Calculated properties

| compound | case | functional | remark | E_form (E_F at midgap) [eV] | energetically most favorable charge state, Fermi level halfway between VBM and CBM [e] |
|---|---|---|---|---|---|
| cubic CeO2 | silicon substituting for oxygen (SiO), μ_i = μ_i(pure element) for every species | rev-vdW-DF2 with HSE06 band edges | an unsure finite-size correction; not checked against measurements | -0.30 | 6 |